GaVC2 [P3m1], (11-20) surface, 5.1 Å film; PBE; calculated band gap: 0.00 eV
δ-WN [P-6m2], Sb substituting for W, 12.5% Sb; r2SCAN; density of states within about 0.4 eV of the Fermi level: 0.188 states/eV per atom